First-principles data

* amorphous In-Zn-O with In:Zn = 1:2, O atom (bonded to 1 In and 3 Zn; 2.55 Å from the defect) at an O vacancy holding two H (charge +2; as one H on metal and a hydroxyl; the missing O was bonded to 2 In and 2 Zn; nearest metals Zn at 1.9 Å, In at 2.0 Å, In at 2.3 Å, Zn at 3.0 Å and Zn at 3.5 Å): r2SCAN (remark: such values missed their lab check; a learned potential made the glass; the sign means little, as η is near 1) quadrupole coupling C_Q of ¹⁷O -2.18 MHz, field-gradient asymmetry η 0.92
* baddeleyite-type hafnium(IV) oxide, H in an interstitial position paired with H in an interstitial position, charge +1, spin 1/2, about C1 symmetry, nucleus: H with 1 O at 0.98 Å and 1 Hf at 2.37 Å, part of the defect, 3.11 Å from the atom with the most spin: PBEsol on HSE06 geometries (remark: this charge is never the stable one) isotropic ¹H hyperfine coupling a 0.76 MHz, axial ¹H hyperfine coupling b (A∥ = a + 2b) 0.98 MHz, net spin on the atom (in its Voronoi cell) 0.004 electrons